orthorhombic Ta$_2$AsP in Pmm2, orthorhombic by DFT (PBEsol) (remark: doubtful: it includes the strain energy of another functional's geometry) -> energy measured from that of the P$\bar{6}$m2 ordering with an unlike-pair fraction of 25% 9.705 meV/atom
hexagonal TaNbN$_2$ in P$\bar{6}$m2, hexagonal, P$\bar{6}$m2 configuration, 62% heteroatomic pairs by PET-MAD-S 1.6 (machine-learned potential) -> energy measured from that of the P$\bar{6}$m2 ordering with an unlike-pair fraction of 25% -2.301 meV/atom
trigonal HfZrN$_2$ in P$\bar{3}$m1, trigonal by r2SCAN meta-GGA (remark: doubtful: it includes the strain energy of another functional's geometry) -> energy measured from that of the P$\bar{6}$m2 ordering with an unlike-pair fraction of 25% 0.009 meV/atom